Calculated properties

Within LDA on r2SCAN+rVV10 geometries, a vacuum-separated ZrO2 (101) slab containing 8 cation planes and constructed from the tetragonal structure (space group P42/nmc) (Miller indices based on a 3.6 × 3.6 × 5.2 Å unit cell, relaxed in-plane lattice constants, areas taken before relaxation, unpassivated) (remark: not checked against measurements) is found to have a surface energy (mean of both faces) of 1.21 J/m², an energy measured from that of the bulk P21/c monoclinic structure of 268.5 meV per cation, a parent bulk phase energy with the monoclinic (P21/c) bulk set to zero of 54.7 meV per cation and an absolute electrostatic potential energy difference between the vacuum regions on either side of the slab of 0.01 eV.
a free-standing (101) film of 10 cation layers cut from tetragonal (P42/nmc) HfO2 (indexed on a 3.6 × 3.6 × 5.2 Å cell, bare) was studied in LDA on r2SCAN+rVV10 geometries (remark: not checked against measurements), where its surface energy (mean of both faces) equals 1.48 J/m², its energy measured from that of the bulk P21/c monoclinic structure equals 320.5 meV per cation, its parent bulk phase energy with the monoclinic (P21/c) bulk set to zero equals 114.6 meV per cation and its absolute electrostatic potential energy difference between the vacuum regions on either side of the slab equals 0.00 eV.
Within r2SCAN on r2SCAN+rVV10 geometries, a free-standing (011) film of 8 cation layers cut from polar orthorhombic (Pca21) Hf0.5Zr0.5O2 (polar axis c, Hf and Zr in alternate planes, with 1 × (NH2⁻ added on the positive face and H⁺ added on the negative face) per 37 Å² cell) (remark: not checked against measurements) is found to have a surface energy (mean of both faces, relative to the crystal and free NH3 at 0 K) of 1.31 J/m², an energy measured from the monoclinic (P21/c) bulk and a reservoir of free NH3 at 0 K of 439.0 meV per cation and a parent bulk phase energy with the monoclinic (P21/c) bulk set to zero of 54.6 meV per cation.